Computed values

## (101̄3) symmetric tilt boundary about the [12̄10] axis in hexagonal close-packed Re
DFT (PBEsol) results
remark: the same calculation in r2SCAN missed its lab check
grain boundary energy per unit area: 0.597 J/m^2

## surface of dried amorphous SiO₂, with exposed Si atoms under strain and 1.4 free OH per square nanometre, F atom (bonded to Xe) of intact adsorbed XeF2, at a coverage of 0.69/nm²
r²SCAN+rVV10 results
remark: one small patch, and a learned potential made the glass; the surface is metastable, as it has a lower form; at best metastable, as a reacted form is lower
F–Xe bond length: 1.93 Å
vertical distance above the highest heavy atom of the adsorbate-free surface: 0.6 Å

## amorphous indium zinc oxide with an atomic In:Zn ratio of 1:3, O atom (bonded to 4 Zn; 2.55 Å from the defect) at interstitial H (charge -1; as H on metal; nearest metals Zn at 1.7 Å, Zn at 1.7 Å, Zn at 2.6 Å, Zn at 2.6 Å and Zn at 2.7 Å)
DFT (r2SCAN) results
remark: not checked against measurements; a learned potential made the glass; usually not the lowest form at this charge; without the cell's charged background, about 0.2 eV higher per unit of positive charge; with the core hole its sign may differ
initial-state contribution to the O 1s binding energy shift from the average over O atoms in the defect-free film: -0.45 eV
O 1s BE shift (initial state only, same atom, defective minus pristine): -0.17 eV

## Nb(110) with subsurface interstitial C, C areal density 1.6 nm⁻², energetically preferred site between 2.15 and 4.3 Å deep
rev-vdW-DF2 results
maximum host-atom displacement: 0.51 Å
E_strain(host): 1.05 eV

## Si₃H₈* → SiH₃SiHSiH₃* + H* on Si-terminated tetragonal MoSi₂(112) with 16.9 preadsorbed Si atoms/nm², A = 1.24 nm²
RPBE//rev-vdW-DF2 results
remark: the layer has a lower arrangement that the search missed; the surface itself rearranges; counts from the reactant's rearranged layer
ETS − E(gas-phase reactant): 0.96 eV

## O dangling bond with one Si back-bond near the SiO₂/Si(111) interface (model 2), 0.7 Å deep in amorphous SiO₂ measured from interface 2, Fermi level at the VBM of Si, H₂ molecules as reservoir
hybrid DFT (HSE06) results
remark: one site in one model; not checked against measurements
formation energy relative to the H-passivated site (q = 0): 2.37 eV
formation energy relative to the H-passivated site (q = -1): 2.62 eV

## fluorite-type cobalt disilicide (space group Fm3̄m), Au dopant on a Co site
DFT (r2SCAN) results
remark: not checked against measurements
relaxation volume: 11.9 Å3
biaxial strain coefficient of the formation energy, (001) plane, tensile strain positive: -117 meV/%
strain derivative of the defect formation energy under uniaxial tension along [100]: -36 meV/%

## InGaZnO₄ (amorphous, bare surface), C atom (in C2H5O; bonded to 3 H and C) of reacted Si(OEt)4 (split into C6H15O3Si (on O and Zn) and C2H5O (on Zn)), at a coverage of 0.86/nm²
r²SCAN on r²SCAN+rVV10 geometries results
remark: one small patch, and a learned potential made the glass; other products may be lower
ground-state QTAIM charge of C: -0.04 e
Q_Bader of C (final state, incl. core-hole charge): -1.12 e
number of electrons gained by the adsorbate on core-hole formation from Bader analysis, which overestimates the charge transfer: 0.13

## a-InGaZnO (In:Ga:Zn = 2:1:1), In atom (neighbours O at 2.07, 2.11, 2.15 and 2.22 Å; nearest metal In at 3.12 Å; 2.15 Å from the defect) with the most spin in its sphere at an O vacancy (charge +1; the missing O was bonded to 2 In and 2 Zn; nearest metals In at 2.1 Å, Zn at 2.2 Å, In at 2.3 Å, Zn at 2.5 Å and Zn at 3.5 Å)
HSE06 on r²SCAN geometries results
remark: a learned potential made the glass; it may ionize in a larger cell; this form is never the stable one in HSE06
s-orbital spin population in the atom's PAW sphere: 0.064 electrons
np↑ − np↓ within the atomic PAW sphere: 0.035 electrons
d spin density integrated over the atom's PAW sphere: 0.012 electrons

## beta-silicon nitride (space group P6₃/m), As in an interstitial position, q = +2, 1 unpaired spin
r²SCAN + T-matrix results
remark: not checked against measurements; the defect's scattering is probably a little low; a weak resonance can come from the cell's size; leaves out scattering by the defect's spin or reorientation; this method makes the pure crystal's conductivity far too high; rough, as an atom is too loosely held to be harmonic
ν_res for phonon scattering: 1.6 THz

## Au adatom on a free-standing 1H-WS₂ monolayer with a V_S2 column vacancy (top and bottom S of the same column missing)
r²SCAN+rVV10 results
remark: this method missed its lab check
binding energy at the most stable site, relative to the free atom (positive = bound): 2.85 eV
transition-state energy for penetration relative to the free atom: 1.16 eV
E_f at the lowest-energy site (μ_Au = bulk Au): 0.96 eV
energy of the penetration transition state referenced to bulk Au: 4.97 eV
most favourable site energy, adatom on the perfect sheet taken as zero: -1.89 eV
energy at the top of the pass-through path measured from the adatom state on the pristine monolayer: 2.12 eV

## SiMe3(OMe) adsorbed on bare Si(100), with buckled dimers (p(2×2)), coverage 0.85 per nm², intact
CCSD(T)-corrected RPA+rSE//r²SCAN+rVV10 results
remark: not checked against measurements; at best metastable, as a reacted form is lower in r2SCAN+rVV10
adsorption energy E_ads (negative = exothermic): -1.37 eV